process e⁻ + GeCl3(O2CH) → GeCl3 + O2CH⁻ (dissociative attachment, gas phase) by PBE0-D3(BJ)//ωB97X-D3(BJ) (remark: not checked against measurements) → thermochemical reaction threshold ΔE(0 K) 0.24 eV
the gas-phase ion-pair formation e⁻ + SiFI → SiF⁺ + I⁻ + e⁻ by r2SCAN-D4//ωB97X-D3(BJ) (remark: not checked against measurements) → thermochemical reaction threshold ΔE(0 K) 7.70 eV
the gas-phase dissociative ionization e⁻ + SiF(OH) → SiF⁺ + OH + 2 e⁻ by B2GP-PLYP-D3(BJ)//ωB97X-D3(BJ) (remark: not checked against measurements) → thermochemical reaction threshold ΔE(0 K) 12.79 eV
gas-phase dissociative electron attachment e⁻ + GeH3(iBu) → GeH2(iBu) + H⁻ by CCSD(T)//ωB97X-D3(BJ) (remark: not checked against measurements) → thermochemical reaction threshold ΔE(0 K) 2.88 eV
gas-phase dissociative ionization e⁻ + ZnCl2(thf) → ZnCl(thf) + Cl⁺ + 2 e⁻, thf: tetrahydrofuran by B2GP-PLYP-D3(BJ)//ωB97X-D3(BJ) (remark: not checked against measurements) → thermochemical reaction threshold ΔE(0 K) 17.49 eV
gas-phase DEA reaction IF2 + e⁻ → IF⁻ + F by CCSD(T)//ωB97X-D3(BJ) (remark: not checked against measurements) → thermochemical reaction threshold ΔE(0 K) 0.04 eV
gas-phase dissociative electron attachment e⁻ + InMe2(nBu) → InMe(nBu)⁻ + CH3 by B2GP-PLYP-D3(BJ)//ωB97X-D3(BJ) (remark: not checked against measurements) → thermochemical reaction threshold ΔE(0 K) 1.38 eV
gas-phase dissociative ionization e⁻ + TiCpCl2 → TiCpCl⁺ + Cl + 2 e⁻ by ωB97M-V//ωB97X-D3(BJ) (remark: not checked against measurements) → thermochemical reaction threshold ΔE(0 K) 11.17 eV
gas-phase dissociative electron attachment e⁻ + SiH2(NEt2) → SiH(NEt2) + H⁻ by PBE0-D3(BJ)//ωB97X-D3(BJ) (remark: not checked against measurements) → thermochemical reaction threshold ΔE(0 K) 1.63 eV
process e⁻ + Sc(SiH3)3 → Sc(SiH3)2 + SiH3⁻ (dissociative attachment, gas phase) by CCSD(T)//ωB97X-D3(BJ) (remark: not checked against measurements) → thermochemical reaction threshold ΔE(0 K) 1.04 eV
gas-phase DEA reaction TaCl(NH2) + e⁻ → Ta(NH2)⁻ + Cl by B2GP-PLYP-D3(BJ)//ωB97X-D3(BJ) (remark: not checked against measurements; a ground state's spin is unsure) → thermochemical reaction threshold ΔE(0 K) 4.89 eV
the gas-phase ion-pair formation e⁻ + CaS → Ca⁺ + S⁻ + e⁻ by B2GP-PLYP-D3(BJ)//ωB97X-D3(BJ) (remark: not checked against measurements) → thermochemical reaction threshold ΔE(0 K) 7.21 eV
gas-phase dissociative ionization e⁻ + SiH2(NMe2) → SiH(NMe2)⁺ + H + 2 e⁻ by CCSD(T)//ωB97X-D3(BJ) (remark: not checked against measurements) → thermochemical reaction threshold ΔE(0 K) 10.18 eV
gas-phase DEA reaction HfClBr3 + e⁻ → HfClBr2⁻ + Br by PBE0-D3(BJ)//ωB97X-D3(BJ) (remark: not checked against measurements) → thermochemical reaction threshold ΔE(0 K) 3.29 eV
gas-phase ion-pair formation e⁻ + 4-MeC6H4NH2 → C6H6N⁺ (SMILES Nc1cc[c]cc1) + CH3⁻ + e⁻, parent molecule: 4-methylaniline by r2SCAN-D4//ωB97X-D3(BJ) (remark: not checked against measurements) → thermochemical reaction threshold ΔE(0 K) 11.66 eV
gas-phase dissociative ionization e⁻ + In(allyl)Me2 → InMe2⁺ + allyl + 2 e⁻ by CCSD(T)//ωB97X-D3(BJ) (remark: not checked against measurements) → thermochemical reaction threshold ΔE(0 K) 7.99 eV